BiPSc2 (#194) (+1.5% biaxial strain in the (11-20) plane) was studied in DFT-PBEsol (remark: without LO-TO splitting), where its highest-frequency Γ mode without LO–TO splitting equals 347 cm-1.

Within DFT-PBEsol, O4WY (#65) (-3% biaxial strain in the (001) plane) (remark: without LO-TO splitting) is found to have a highest-frequency Γ mode without LO–TO splitting of 851 cm-1.

AgCsKSb (#11) (-2.4% biaxial strain in the (001) plane) was studied in DFT-r2SCAN (remark: without LO-TO splitting), where its highest-frequency Γ mode without LO–TO splitting equals 193 cm-1.

Within DFT-HSE06, antiperovskite Ba3OSn (#221) (remark: without LO-TO splitting) is found to have a highest-frequency Γ mode without LO–TO splitting of 165 cm-1.

Within MACE-MPA-0 (machine-learned potential), ordered ScP0.25Sb0.75 (#65) (remark: without LO-TO splitting) is found to have a highest-frequency Γ mode without LO–TO splitting of 255 cm-1.

Within WC, CCsNO (#160) (remark: without LO-TO splitting) is found to have a highest-frequency Γ mode without LO–TO splitting of 2165 cm-1.

Within rVV10, Hf2S4Se4TiZr (#12) (remark: without LO-TO splitting) is found to have a highest-frequency Γ mode without LO–TO splitting of 303 cm-1.

Within DFT-PBEsol, monoclinic Ag2CO3 (+1.5% shear strain between [001] and [010]) (remark: without LO-TO splitting) is found to have a highest-frequency Γ mode without LO–TO splitting of 1497 cm-1.